{"formula": "AgPt9Ta2", "sg": "P4/mmm, #123", "xc": "DFT (r2SCAN)", "Ta 5d projected DOS at the Fermi level (states/eV per Ta atom)": 0.24, "Pt 5d projected DOS at the Fermi level (states/eV per Pt atom)": 0.41, "Ag 4d projected DOS at the Fermi level (states/eV per Ag atom)": 0.20}
{"formula": "Cu2PdBa2", "sg": "C2/m, #12", "xc": "DFT (r2SCAN)", "Ba 5d projected DOS at the Fermi level (states/eV per Ba atom)": 0.60, "Pd 4d projected DOS at the Fermi level (states/eV per Pd atom)": 0.14, "Cu 3d projected DOS at the Fermi level (states/eV per Cu atom)": 0.063}
{"formula": "Al6MoHf", "sg": "P4/mmm, #123", "xc": "DFT (r2SCAN)", "Hf 5d projected DOS at the Fermi level (states/eV per Hf atom)": 0.72, "Mo 4d projected DOS at the Fermi level (states/eV per Mo atom)": 0.77, "Al 3p projected DOS at the Fermi level (states/eV per Al atom)": 0.12}
{"formula": "Pu2Pt3Si5", "sg": "Ibam", "xc": "DFT (r2SCAN)", "Pu 6d projected DOS at the Fermi level (states/eV per Pu atom)": 0.23, "Pu 5f projected DOS at the Fermi level (states/eV per Pu atom)": 1.55, "Pt 5d projected DOS at the Fermi level (states/eV per Pt atom)": 0.14, "Si 3p projected DOS at the Fermi level (states/eV per Si atom)": 0.13}
{"formula": "GaRu3Hf2", "sg": "P4/mmm, #123", "xc": "DFT (r2SCAN)", "Hf 5d projected DOS at the Fermi level (states/eV per Hf atom)": 0.27, "Ru 4d projected DOS at the Fermi level (states/eV per Ru atom)": 0.30, "Ga 4s projected DOS at the Fermi level (states/eV per Ga atom)": 0.022, "Ga 4p projected DOS at the Fermi level (states/eV per Ga atom)": 0.21}
{"formula": "PdNi3TiHf2As4", "sg": "Pm, #6", "xc": "DFT (r2SCAN)", "Hf 5d projected DOS at the Fermi level (states/eV per Hf atom)": 0.18, "Ti 3d projected DOS at the Fermi level (states/eV per Ti atom)": 0.33, "Ni 3d projected DOS at the Fermi level (states/eV per Ni atom)": 0.13, "Pd 4d projected DOS at the Fermi level (states/eV per Pd atom)": 0.068, "As 4s projected DOS at the Fermi level (states/eV per As atom)": 0.004, "As 4p projected DOS at the Fermi level (states/eV per As atom)": 0.059}
{"formula": "Fe2La2P2N", "sg": "C2/m, #12", "xc": "DFT (r2SCAN)", "La 5d projected DOS at the Fermi level (states/eV per La atom)": 0.48, "La 4f projected DOS at the Fermi level (states/eV per La atom)": 0.093, "Fe 3d projected DOS at the Fermi level (states/eV per Fe atom)": 0.77, "P 3p projected DOS at the Fermi level (states/eV per P atom)": 0.12, "N 2p projected DOS at the Fermi level (states/eV per N atom)": 0.084}
{"formula": "Pt6TiZr", "sg": "P4/mmm, #123", "xc": "DFT (r2SCAN)", "Zr 4d projected DOS at the Fermi level (states/eV per Zr atom)": 0.14, "Ti 3d projected DOS at the Fermi level (states/eV per Ti atom)": 0.72, "Pt 5d projected DOS at the Fermi level (states/eV per Pt atom)": 0.046}